Computed values

Crystal; Space group; Functional; ⟨V_Bader⟩(H) [Å3]; ⟨V_Bader⟩(As) [Å3]; ⟨V_Bader⟩(Te) [Å3]; ⟨V_Bader⟩(O) [Å3]
HAsTeO5; P2_1/c; r2SCAN+rVV10; 1.3; 7.6; 16.3; 15.2